{"compound": "perovskite BaZrO3 with 2 Sc for Zr and 1 O vacancy in 8 formula units", "system": "lowest arrangement found, stress-free, space group P4/mmm", "method": "r2SCAN+rVV10", "remark": "not checked against measurements; its symmetry isn't settled", "effective coordination number of Zr": 6, "largest displacement of Zr from its ideal site [Å]": 0.02, "mean bond length of Sc [Å]": 2.045, "shortest bond of Sc [Å]": 1.940, "effective coordination number of Sc": 4.9, "largest displacement of Sc from its ideal site [Å]": 0.16}